First-principles data

AM05 run on HfSiGe2O8 (Pmmm) finished: hole conductivity effective mass (directional harmonic mean) = 1.771 m0